Formula; Symmetry; Functional; Shortest interatomic distance [Å]
CaV2O6; C2/m; DFT-PBEsol; 1.630
HfZrO₄ (HZO); P2₁; DFT-PBE; 2.051
AgAl₄; C2/m; DFT-PBEsol; 2.801
Ti₃TaNi₂Al₆; P2/m; DFT-PBEsol; 2.426
B₄N₃P; Cm; DFT-PBEsol; 1.574
iridarsenite (IrAs2); P21/c; DFT (r2SCAN); 2.433
HfTiSe4; Pc; DFT-PBEsol; 2.462
LuZr; Cm; DFT-PBEsol; 3.129